Simulation summary

DFT (PBEsol) predicts that the band of the Si-O stretch of OH bonded to Si (the higher in wavenumber of 2 such; one mode per cell) at the reacting site before the step Hf-O-H* + SiMe3(NMe2) → Hf-O-SiMe3* + HNMe2 (earlier: HfCl4 binds at O-H and loses Cl as HCl, then H2O replaces the grafted group's Cl with OH, releasing HCl (three times)) on (101) surface of α-cristobalite SiO2 with 4.9 Q³ silanols/nm² (in-plane cell area of 1.6 nm²) (remark: not checked against measurements) has an integrated IR absorption intensity per cell, polarised along the surface normal of 53 km/mol.